Computed values

Zr₃CrSe₆ [#148], Hf(Zr) center (site 2 of 2), 1 out of 9 | r2SCAN | average DOS within approximately ±0.4 eV of the Fermi level 0.430 states/eV per atom | spin polarization near the Fermi level 7.26 % | M_tot per cell 12.65 μB | maximum spin magnetic moment on a single atom 3.766 μB
SnSi₆C₄Ge₃ [#8], V(C)⁰ center (site 1 of 4), simulation box of 42 atoms | r2SCAN (remark: doubtful: a label or description may not fit the structure that was computed) | average DOS within approximately ±0.4 eV of the Fermi level 0.170 states/eV per atom
HfZrTaSe6 [R3] | MS-B86bl | average DOS within approximately ±0.4 eV of the Fermi level 0.381 states/eV per atom
orthorhombic MnAl₆, Cr(Mn) center, 1 out of 4 | r2SCAN | average DOS within approximately ±0.4 eV of the Fermi level 0.367 states/eV per atom
Ta5W4Mo [P4/mmm], Hf substituting for Ta (site 3 of 3), 1 in 20 | PBEsol | average DOS within approximately ±0.4 eV of the Fermi level 0.776 states/eV per atom
Nb14WZn [P4/mmm], neutral W-on-Nb antisite (site 1 of 5), 32-atom cell | HSE06 | average DOS within approximately ±0.4 eV of the Fermi level 0.852 states/eV per atom
Mg₄NiZn [#69] | GAM | average DOS within approximately ±0.4 eV of the Fermi level 0.412 states/eV per atom
AgCu₃Al₁₂ [#69], Mn(Cu) center (next to 4 Ag and 8 Al), 1 out of 6 | PBEsol | average DOS within approximately ±0.4 eV of the Fermi level 0.358 states/eV per atom | spin polarization near the Fermi level -10.65 % | M_tot per cell 2.486 μB | maximum spin magnetic moment on a single atom 2.462 μB
TiCo₇Al₈ [#139], closely spaced impurity pair | BEEF-vdW | average DOS within approximately ±0.4 eV of the Fermi level 0.628 states/eV per atom
Fe₄CoAl₂ [#166], Pb(Al) center, 1 out of 8 | PBEsol | average DOS within approximately ±0.4 eV of the Fermi level 0.883 states/eV per atom | spin polarization near the Fermi level 3.76 % | M_tot per cell 32.23 μB | maximum spin magnetic moment on a single atom 2.221 μB
RuN₂ [#58], F(N) center, 1 out of 16 | r2SCAN+rVV10 | average DOS within approximately ±0.4 eV of the Fermi level 0.354 states/eV per atom
Cr3Si-type Nb₃Rh, Sb(Nb) center, 1 out of 24 | r2SCAN | average DOS within approximately ±0.4 eV of the Fermi level 0.799 states/eV per atom
CaZn₂Sn₂ [#129] | LDA | average DOS within approximately ±0.4 eV of the Fermi level 0.238 states/eV per atom
BaNb6ZnO9 [Cm], close pair | HSE06 | average DOS within approximately ±0.4 eV of the Fermi level 0.146 states/eV per atom
Hf₄SnSe₈Te₂ [#156], Br(Te) center (site 1 of 2), 1 out of 6 | rVV10 | average DOS within approximately ±0.4 eV of the Fermi level 0.208 states/eV per atom
Mo₃Si₄ [#139], V(Si)⁰ center (10-fold site), simulation box of 35 atoms | r2SCAN | average DOS within approximately ±0.4 eV of the Fermi level 0.311 states/eV per atom